DFT results

crystal & symmetry & system & theory & remark & result \\
\hline
Nb4N3 & I4/mmm & Ag on Nb's site, the lowest of the inequivalent sites, rich limits set by the pure elements or spontaneous vacancies, ignoring other compounds & RPBE on r²SCAN geometries & not checked against measurements & solution energy of Ag under Nb-rich conditions, relative to bulk Ag 3.20 eV; solution energy of Ag under N-rich conditions, relative to bulk Ag 1.83 eV \\
Ni3Si & Pm-3m & interstitial I, most stable site, I takes a site of Si and pushes that atom out, I next to 12 Ni, host Ni/Si displaced off the lattice sites, I taken from I2 gas & r2SCAN & not checked against measurements; the lowest interstitial has a host atom off its site, which may take a high barrier to reach; the whole cell distorts with the interstitial, so it may depend much on the cell's size; the small cell strains the interstitial, raising its energy & solution energy E_sol excluding zero-point energy 7.89 eV; ZPE-corrected solution energy 7.91 eV \\
extra Rh atom in organosilicate glass (SiCOH) with one methyl group to three Si & - & defect charge -1, EF at mid-gap, mean over cells (lowest-energy site in each) & HSE06 on r²SCAN geometries & not checked against measurements; the glass is a bond-switching model & solution energy relative to a free Rh atom 0.25 eV \\
Zn_i in amorphous Zr41Si11N48 & - & largest-void insertion with ionic relaxation, mean of the per-site values & RPBE on r²SCAN geometries & not checked against measurements; a learned potential made the glass; the glass settled further at some sites & solution energy with respect to elemental bulk Zn 0.78 eV \\
Ta2C & P-3m1 & interstitial Ga & PBEsol on r²SCAN geometries & not checked against measurements; it pushes an atom of C off its site & Ga defect formation energy (reference: elemental bulk Ga) 4.48 eV \\
amorphous phase of Sc2O3 & - & one Kr atom, lowest-energy site in one cell, centered 1.01 Å from the nearest atom of the pristine glass, shortest contact Kr–Sc 2.71 Å & rev-vdW-DF2 on r²SCAN+rVV10 geometries & not checked against measurements; a learned potential made the glass; bonds of the glass change & gas insertion energy E_ins (w.r.t. the free gas, negative for binding) 3.00 eV \\
Si-rich a-SiN:H with 13 at.% H (Si52N56H16 model) & - & one triplet O2 molecule, lowest-energy site in one cell, centered 2.46 Å from the nearest atom of the pristine glass, shortest contact O–H 2.47 Å & PBE0-D3(BJ) on r²SCAN+rVV10 geometries & not checked against measurements; the glass is a bond-switching model; the search can miss sites where the gas takes an electron or reacts & gas insertion energy E_ins (w.r.t. the free gas, negative for binding) -0.04 eV \\
ZrC & Fm-3m & interstitial Pt & r2SCAN & not checked against measurements; it pushes an atom of C off its site & Pt defect formation energy (reference: elemental bulk Pt) 5.82 eV \\